| Compound | Symmetry | Functional | Result |
|---|---|---|---|
| TlK3Po2 | Ibam, no. 72 | r2SCAN+rVV10 | electrons per atom (filled shells, Po 6p) 5.0; band centre from the valence band top (filled shells, Po 6p) -1.34 eV |
| RuAlSrO6 | P312, no. 149 | r²SCAN | electrons per atom (filled shells, Al 3p) 0.6; band centre from the valence band top (filled shells, Al 3p) -4.39 eV; electrons per atom (filled shells, Ru 4d) 5.2; band centre from the valence band top (filled shells, Ru 4d) -5.54 eV; electrons per atom (filled shells, O 2p) 4.9; band centre from the valence band top (filled shells, O 2p) -2.89 eV |
| HfZr5N5 | C2/m | r²SCAN | electrons per atom (filled shells, Hf 5d) 2.3; band centre from the Fermi level (filled shells, Hf 5d) -4.77 eV; electrons per atom (filled shells, Zr 4d) 2.6; band centre from the Fermi level (filled shells, Zr 4d) -3.29 eV; electrons per atom (filled shells, N 2p) 4.1; band centre from the Fermi level (filled shells, N 2p) -5.26 eV |
| C13H8Br2O | Ccc2, no. 37 | r2SCAN+rVV10 | electrons per atom (filled shells, C 2p) 2.8; band centre from the valence band top (filled shells, C 2p) -4.46 eV; electrons per atom (filled shells, H 1s) 0.7; band centre from the valence band top (filled shells, H 1s) -5.47 eV; electrons per atom (filled shells, O 2p) 4.6; band centre from the valence band top (filled shells, O 2p) -2.83 eV |
| NpLa3Ca2N6 | P-1, no. 2 | r²SCAN | electrons per atom (filled shells, La 5d) 1.5; band centre from the Fermi level (filled shells, La 5d) -2.54 eV; electrons per atom (filled shells, La 4f) 0.2; band centre from the Fermi level (filled shells, La 4f) -2.01 eV; electrons per atom (filled shells, Np 6d) 1.8; band centre from the Fermi level (filled shells, Np 6d) -3.00 eV |
| AlGaSb2 | P-4m2, no. 115 | r2SCAN+rVV10 | electrons per atom (filled shells, Sb 5p) 3.5; band centre from the valence band top (filled shells, Sb 5p) -2.78 eV |
| Cr4WTi | F-43m, no. 216 | r²SCAN | electrons per atom (filled shells, Ti 3d) 2.8; band centre from the Fermi level (filled shells, Ti 3d) -2.07 eV; electrons per atom (filled shells, W 5d) 4.9; band centre from the Fermi level (filled shells, W 5d) -2.64 eV; electrons per atom (filled shells, Cr 3d) 5.2; band centre from the Fermi level (filled shells, Cr 3d) -2.30 eV |
| Zn3RhHf | P2_1/m, no. 11 | r²SCAN | electrons per atom (filled shells, Hf 5d) 3.3; band centre from the Fermi level (filled shells, Hf 5d) -2.55 eV; electrons per atom (filled shells, Rh 4d) 8.6; band centre from the Fermi level (filled shells, Rh 4d) -2.74 eV; electrons per atom (filled shells, Zn 3d) 9.9; band centre from the Fermi level (filled shells, Zn 3d) -7.73 eV |
| BaCuCm2O5 | P4/mbm, no. 127 | r2SCAN+U | electrons per atom (filled shells, Cm 5f) 7.1; band centre from the valence band top (filled shells, Cm 5f) -1.20 eV; electrons per atom (filled shells, O 2p) 5.0; band centre from the valence band top (filled shells, O 2p) -2.71 eV |
| Ca3PdAu3 | C2/m | r²SCAN | electrons per atom (filled shells, Pd 4d) 9.6; band centre from the Fermi level (filled shells, Pd 4d) -2.58 eV; electrons per atom (filled shells, Au 5d) 9.8; band centre from the Fermi level (filled shells, Au 5d) -4.72 eV |
| Al4NiZnO8 | R3m, no. 160 | r2SCAN+U | electrons per atom (filled shells, O 2p) 5.2; band centre from the valence band top (filled shells, O 2p) -3.54 eV |
| In2Zn2Ag4Mg3 | P-3m1, no. 164 | r²SCAN | electrons per atom (filled shells, In 5p) 2.7; band centre from the Fermi level (filled shells, In 5p) -3.23 eV |
| TiZrS4 | P-3m1, no. 164 | r2SCAN+rVV10 | electrons per atom (filled shells, Zr 4d) 2.7; electrons per atom (filled shells, Ti 3d) 2.5; electrons per atom (filled shells, S 3p) 4.6; band centre from the valence band top (filled shells, S 3p) -2.68 eV |
| C22H20N2O18U2 | P-1, no. 2 | r2SCAN+rVV10 | electrons per atom (filled shells, U 5f) 2.6; band centre from the valence band top (filled shells, U 5f) -1.82 eV; electrons per atom (filled shells, C 2p) 2.5; band centre from the valence band top (filled shells, C 2p) -5.24 eV; electrons per atom (filled shells, O 2p) 4.6; band centre from the valence band top (filled shells, O 2p) -3.11 eV |
| MnZrSi2 | Immm, no. 71 | r²SCAN | electrons per atom (filled shells, Zr 4d) 3.3; band centre from the Fermi level (filled shells, Zr 4d) -2.62 eV; electrons per atom (filled shells, Mn 3d) 5.9; band centre from the Fermi level (filled shells, Mn 3d) -2.31 eV; electrons per atom (filled shells, Si 3p) 2.9; band centre from the Fermi level (filled shells, Si 3p) -3.73 eV |
| Pd8Pt2Ga | C2/m | r²SCAN | electrons per atom (filled shells, Ga 4p) 2.0; band centre from the Fermi level (filled shells, Ga 4p) -3.89 eV |
| In4Ni2Er5 | Pbam, no. 55 | r²SCAN | electrons per atom (filled shells, Er 5d) 2.2; band centre from the Fermi level (filled shells, Er 5d) -2.16 eV; electrons per atom (filled shells, Ni 3d) 8.9; band centre from the Fermi level (filled shells, Ni 3d) -1.98 eV; electrons per atom (filled shells, In 5s) 1.1; band centre from the Fermi level (filled shells, In 5s) -5.97 eV |
| Zn(H2PO2)2·H2O | P2_1/c, no. 14 | r²SCAN | electrons per atom (filled shells, Zn 3d) 10; band centre from the valence band top (filled shells, Zn 3d) -3.50 eV; electrons per atom (filled shells, H 1s) 0.8; band centre from the valence band top (filled shells, H 1s) -4.52 eV; electrons per atom (filled shells, P 3p) 1.9; band centre from the valence band top (filled shells, P 3p) -5.07 eV |
| Ga3Pt2Ti3 | P-62m, no. 189 | r²SCAN | electrons per atom (filled shells, Ti 3d) 2.9; band centre from the Fermi level (filled shells, Ti 3d) -2.21 eV; electrons per atom (filled shells, Pt 5d) 8.8; band centre from the Fermi level (filled shells, Pt 5d) -4.42 eV; electrons per atom (filled shells, Ga 4s) 1.2; band centre from the Fermi level (filled shells, Ga 4s) -6.57 eV |
| CuBiCsBr5 | C2/c, no. 15 | r2SCAN+rVV10 | electrons per atom (filled shells, Cs 5p) 6.0; band centre from the valence band top (filled shells, Cs 5p) -7.93 eV; electrons per atom (filled shells, Bi 6s) 2.0; band centre from the valence band top (filled shells, Bi 6s) -10.78 eV; electrons per atom (filled shells, Bi 6p) 2.0; electrons per atom (filled shells, Cu 3d) 9.8 |
| La3Sc7Ir4 | C2/m | r²SCAN | electrons per atom (filled shells, La 5d) 2.4; band centre from the Fermi level (filled shells, La 5d) -1.87 eV; electrons per atom (filled shells, La 4f) 0.2; band centre from the Fermi level (filled shells, La 4f) -1.64 eV; electrons per atom (filled shells, Sc 3d) 1.8; band centre from the Fermi level (filled shells, Sc 3d) -1.72 eV |
| IrCaGeSi2 | I4mm, no. 107 | r²SCAN | electrons per atom (filled shells, Ir 5d) 8.2; band centre from the Fermi level (filled shells, Ir 5d) -3.61 eV; electrons per atom (filled shells, Ge 4s) 1.5; band centre from the Fermi level (filled shells, Ge 4s) -8.77 eV; electrons per atom (filled shells, Ge 4p) 3.1; band centre from the Fermi level (filled shells, Ge 4p) -3.51 eV |
| IrRhLa2B2N2 | P-4m2, no. 115 | r²SCAN | electrons per atom (filled shells, Ir 5d) 7.9; band centre from the Fermi level (filled shells, Ir 5d) -3.18 eV; electrons per atom (filled shells, B 2p) 2.1; band centre from the Fermi level (filled shells, B 2p) -4.69 eV; electrons per atom (filled shells, N 2p) 4.0; band centre from the Fermi level (filled shells, N 2p) -3.75 eV |
| NH4NiPO4·H2O | Pmn21 | r2SCAN+U+rVV10 | electrons per atom (filled shells, P 3p) 1.1; band centre from the valence band top (filled shells, P 3p) -5.13 eV; electrons per atom (filled shells, O 2p) 5.1; band centre from the valence band top (filled shells, O 2p) -3.29 eV |